Calculated properties

We ran PBEsol on V₄MoWMnFe [Pm, no. 6] (2 + 2 superlattice) and found that its density of states within about 0.4 eV of the Fermi level is 0.742 states/eV per atom and its spin polarisation near the Fermi level is 3.57 %.
When HfZrInN [P2/m, no. 10] (1 + 1 superlattice) is calculated with MS0, the density of states within about 0.4 eV of the Fermi level is 0.379 states/eV per atom.
When Nb₄Se₃S₃ [Pm, no. 6] (1 + 1 superlattice) is calculated with r2SCAN+D3(BJ) (remark: doubtful: the cell's symmetry or starting geometry may have kept it from a lower structure), the density of states within about 0.4 eV of the Fermi level is 0.462 states/eV per atom.
When Mo6RhGa [Pm-3] is calculated with AM05, the density of states within about 0.4 eV of the Fermi level is 0.915 states/eV per atom.
We ran r²SCAN on TaMnO2F4 [P4/mmm] (1 + 1 superlattice) and found that its density of states within about 0.4 eV of the Fermi level is 0.116 states/eV per atom, its spin polarisation near the Fermi level is 52.63 % and its largest spin moment on one atom is 3.658 μB.
When Zr₈Cu₂AsP [P422, no. 89] (1 + 1 superlattice) is calculated with optB86b-vdW, the density of states within about 0.4 eV of the Fermi level is 0.931 states/eV per atom.
When NbMoS4 [R3m] (2 + 2 superlattice) is calculated with LDA, the density of states within about 0.4 eV of the Fermi level is 0.371 states/eV per atom.
When ZrPd₂Zn [P6₃/mmc, no. 194] is calculated with SCAN, the density of states within about 0.4 eV of the Fermi level is 0.515 states/eV per atom.